Compound	Symmetry	Case	Method	Remark	Result
AuAg5	P-62m	Zn on the Ag site (next to 9 Ag and 3 Au), 1/30 substitution	r2SCAN+SOC	doubtful: it includes the strain energy of another functional's geometry	ΔE_sub 0.0 eV
Cd2Zn3SSe4	C2	neutral Se vacancy defect (next to 1 Cd and 3 Zn), 40-atom host supercell	HSE06	-	average outward movement of the atoms coordinating the defect site -0.107 angstrom; maximum host-atom displacement 0.913 angstrom
Ba4MgIn	P4/mmm	-	HSEsol+SOC	-	calculated electronic band gap 0.0 eV
HfMo11Ge4	Cc	dopants on mutually distant sites	PBEsol	doubtful	pair binding energy (negative = bound) 0.076 eV
Hf2Ta2NbC5	I4/mmm	(001) surface, 11.2-Å-thick slab	r2SCAN	-	electronic density of states near the Fermi level (within about 0.2 eV) 0.299 states/eV per atom
In5As2Sb3	C2/m	neutral O interstitial, 30 atoms per supercell, pure elements as reference	OFR2	doubtful: it includes the strain energy of another functional's geometry	formation energy -1.7 eV
Ag2MoBr6	-	neutral antisite Mo on the Ag sublattice in a sheet, 36-atom host supercell	HSE06	-	electronic density of states near the Fermi level (within about 0.4 eV) 0.249 states/eV per atom; spin polarization around the Fermi energy 82.29 %; net spin magnetic moment per cell 13 μB; largest single-site spin moment (m_max) 2.472 μB
FeCo5	-	(010) surface slab, thickness ≈ 10 Å, Pt substituted for the outermost Co	HSE06	-	WF 5.1 eV
CaFe2Al3	Cmcm	neutral Al vacancy defect (8-fold site), 24-atom host supercell	HSE06	-	electronic density of states near the Fermi level (within about 0.4 eV) 0.337 states/eV per atom; spin polarization around the Fermi energy -1.77 %; net spin magnetic moment per cell 18.89 μB; largest single-site spin moment (m_max) 2.653 μB
Te3As4	R-3m	-	r2SCAN+D3(BJ)	doubtful	electronic density of states near the Fermi level (within about 0.4 eV) 0.214 states/eV per atom
lithium niobite (LiNbO2)	-	Pd on the Nb site, 1/8 substitution	HSE06	-	net spin magnetic moment per cell 1 μB; largest single-site spin moment (m_max) 0.190 μB
ZnAl2Se3Te	P1	Ag on the Zn site, 1/5 substitution	RS-DDH	-	calculated widest band gap in the vicinity of the Fermi level 2.106 eV; calculated E_LUMO − E_HOMO 0.735 eV; net spin magnetic moment per cell 1 μB; largest single-site spin moment (m_max) 0.319 μB